Computed values

When orthorhombic Mg2Sr2SiGe (Ima2, no. 46) is calculated with DFT-r2SCAN, the formation energy per atom is -0.56 eV per atom.
We ran DFT (LDA) on tetragonal CuNpAsO (P4/nmm, no. 129) and found that its formation energy per atom is -1.45 eV per atom.